{"compound": "YPd₂AgGa₂", "space_group": "P-3m1", "method": "r2SCAN", "density of states within about 0.2 eV of the Fermi level [states/eV per atom]": 0.410, "Drude plasma energy (mean over directions) [eV]": 6.089, "Drude plasma energy (in the basal plane) [eV]": 6.431, "Drude plasma energy (along c) [eV]": 5.338, "resistivity times mean free path, ρλ (mean over directions) [10⁻¹⁶ Ω m²]": 10.77, "resistivity times mean free path, ρλ (in the basal plane) [10⁻¹⁶ Ω m²]": 9.777}
{"compound": "Ag₃AsSe₄", "space_group": "P-43m", "system": "-1.6% biaxial strain in the (111) plane", "method": "BLYP", "density of states within about 0.2 eV of the Fermi level [states/eV per atom]": 0.716, "energy relative to the unstrained cell [meV/atom]": 2.102, "mean in-plane stress, positive in tension [GPa]": -0.764}
{"compound": "PdMn7", "space_group": "Fm-3m", "system": "-3% biaxial strain in the (001) plane", "method": "HISS", "density of states within about 0.2 eV of the Fermi level [states/eV per atom]": 0.352, "spin polarisation near the Fermi level [%]": -4.30, "largest spin moment on one atom [μB]": 3.755}
{"compound": "FeNi2Te4", "space_group": "C2/m", "method": "optB86b-vdW", "density of states within about 0.2 eV of the Fermi level [states/eV per atom]": 0.810}
{"compound": "Lu₂ZrIn", "space_group": "P4/mmm", "method": "optB88-vdW", "density of states within about 0.2 eV of the Fermi level [states/eV per atom]": 0.961, "mean Fermi velocity [10⁵ m/s]": 3.220}
{"compound": "TaGeSi", "space_group": "P4/mmm", "method": "LAK", "density of states within about 0.2 eV of the Fermi level [states/eV per atom]": 0.248}
{"compound": "Y₂AuCu₃", "space_group": "P4mm", "method": "LDA", "density of states within about 0.2 eV of the Fermi level [states/eV per atom]": 0.409}
{"compound": "Hf4NiAl", "space_group": "I422", "method": "HSE06", "density of states within about 0.2 eV of the Fermi level [states/eV per atom]": 0.840}
{"compound": "CoAl4", "space_group": "I4/mmm", "system": "+3.38% shear strain between [110] and [001]", "method": "rSCAN", "density of states within about 0.2 eV of the Fermi level [states/eV per atom]": 0.394}
{"compound": "Sr₂MnO₃", "space_group": "Immm", "system": "+1% uniaxial strain along [010], other dimensions held", "method": "LDA", "density of states within about 0.2 eV of the Fermi level [states/eV per atom]": 0.193, "spin polarisation near the Fermi level [%]": -31.35, "largest spin moment on one atom [μB]": 3.145}
{"compound": "Nb₂GaC", "space_group": "R3m", "method": "r²SCAN+SOC", "density of states within about 0.2 eV of the Fermi level [states/eV per atom]": 0.381, "mean Fermi velocity [10⁵ m/s]": 4.939}
{"compound": "Si7C", "space_group": "Cm", "method": "r2SCAN", "density of states within about 0.2 eV of the Fermi level [states/eV per atom]": 0.070}
{"compound": "HfNb₂N", "space_group": "P4/nmm", "method": "PBEsol", "density of states within about 0.2 eV of the Fermi level [states/eV per atom]": 0.773}
{"compound": "Mo₃Ru", "space_group": "P4/mmm", "system": "on the lattice of Ta3Ru", "method": "HSE06", "density of states within about 0.2 eV of the Fermi level [states/eV per atom]": 0.981, "mean Fermi velocity [10⁵ m/s]": 3.756}
{"compound": "WRu₂Zn", "space_group": "Fm-3m", "system": "at 5 GPa", "method": "vdW-DF3-opt1", "density of states within about 0.2 eV of the Fermi level [states/eV per atom]": 0.157, "mean Fermi velocity [10⁵ m/s]": 5.218}
{"compound": "YRu2SiP", "space_group": "I4mm", "method": "LDA", "density of states within about 0.2 eV of the Fermi level [states/eV per atom]": 0.340}
{"compound": "Zr2AuGa", "space_group": "Pmm2", "method": "HSE12s+SOC", "density of states within about 0.2 eV of the Fermi level [states/eV per atom]": 0.538, "mean Fermi velocity [10⁵ m/s]": 3.893}
{"compound": "ordered CdS₀.₂₅Se₀.₇₅", "space_group": "R-3m", "method": "PBEsol", "remark": "doubtful", "density of states within about 0.2 eV of the Fermi level [states/eV per atom]": 0.243}
{"compound": "ScRhGe", "space_group": "P-62m", "method": "r²SCAN+rVV10", "density of states within about 0.2 eV of the Fermi level [states/eV per atom]": 0.357}
{"compound": "TaNi2", "space_group": "P6/mmm", "method": "LAK", "density of states within about 0.2 eV of the Fermi level [states/eV per atom]": 1.260, "mean Fermi velocity [10⁵ m/s]": 3.574}
{"compound": "IrB₂", "space_group": "P6₃/mmc", "method": "rev-vdW-DF2", "density of states within about 0.2 eV of the Fermi level [states/eV per atom]": 0.400}
{"compound": "Mo₃S₂Se₄", "space_group": "P-3m1", "method": "rVV10", "density of states within about 0.2 eV of the Fermi level [states/eV per atom]": 0.487}
{"compound": "AuZn₂Ge", "space_group": "P6₃/mmc", "method": "r2SCAN", "density of states within about 0.2 eV of the Fermi level [states/eV per atom]": 0.376}
{"compound": "Sc₂Si₃", "space_group": "Imm2", "method": "r²SCAN-L", "density of states within about 0.2 eV of the Fermi level [states/eV per atom]": 0.376}